Simulation summary

- Ca3Mo2O7 in Cmc21, element: O: harmonic phonons (r²SCAN, with PBEsol+U's Born charges) softest optical mode frequency at the Γ point (r2SCAN, negative for an unstable mode) 94 cm-1, highest q = 0 phonon frequency from the analytic part of the r2SCAN dynamical matrix 690 cm-1, minimum r2SCAN phonon frequency at cell-doubling zone-boundary points (negative if imaginary) 57 cm-1, largest-magnitude imaginary frequency in the r2SCAN phonon spectrum (shown as negative, 0 if none) 0 cm-1, highest phonon frequency calculated with r2SCAN 734 cm-1, mode-averaged phonon frequency ω_avg from the r2SCAN meta-GGA 324 cm-1
- Hf3SnO8 in P2, No. 3: r²SCAN, harmonic softest optical mode frequency at the Γ point (r2SCAN, negative for an unstable mode) 109 cm-1, highest q = 0 phonon frequency from the analytic part of the r2SCAN dynamical matrix 774 cm-1, minimum r2SCAN phonon frequency at cell-doubling zone-boundary points (negative if imaginary) 62 cm-1, largest-magnitude imaginary frequency in the r2SCAN phonon spectrum (shown as negative, 0 if none) 0 cm-1, highest phonon frequency calculated with r2SCAN 774 cm-1, mode-averaged phonon frequency ω_avg from the r2SCAN meta-GGA 361 cm-1